Calculated properties

crystal  space group  functional  result
CoNi  P4/nmm  DFT (r2SCAN)  resistivity times mean free path along worst axis 7.34 ×10⁻¹⁶ Ω m²; spin polarisation of current 44 %
ZnPtAsO6  P-31c  DFT (r2SCAN)  resistivity times mean free path along worst axis 49.0 ×10⁻¹⁶ Ω m²; spin polarisation of current -99 %
AgCrTe4  P2/m  r2SCAN+rVV10  resistivity times mean free path along worst axis 182 ×10⁻¹⁶ Ω m²
BaMgPd2  Pmmn  DFT (r2SCAN)  resistivity times mean free path along worst axis 58.9 ×10⁻¹⁶ Ω m²
Ag2Mn2InS6  C2/m  DFT (r2SCAN)  resistivity times mean free path along worst axis 78.9 ×10⁻¹⁶ Ω m²; spin polarisation of current 100 %
Ni9SbAs2  P4/mmm  DFT (r2SCAN)  resistivity times mean free path along worst axis 15.1 ×10⁻¹⁶ Ω m²; spin polarisation of current 71 %
Tb2CoGa8  P4/mmm  DFT (r2SCAN)  resistivity times mean free path along worst axis 29.8 ×10⁻¹⁶ Ω m²
Ni3Al5  C2/c  DFT (r2SCAN)  resistivity times mean free path along worst axis 21.9 ×10⁻¹⁶ Ω m²
YCo3Ge2  P6/mmm  DFT (r2SCAN)  resistivity times mean free path along worst axis 35.5 ×10⁻¹⁶ Ω m²
RuRh4Pt4  I4/mmm  DFT (r2SCAN)  resistivity times mean free path along worst axis 5.79 ×10⁻¹⁶ Ω m²; spin polarisation of current 19 %
ordered Zr0.75Ti0.25Co2  R3m  DFT (r2SCAN)  resistivity times mean free path along worst axis 20.3 ×10⁻¹⁶ Ω m²; spin polarisation of current 50 %
Ti2RuCu  P4/mmm  DFT (r2SCAN)  resistivity times mean free path along worst axis 10.1 ×10⁻¹⁶ Ω m²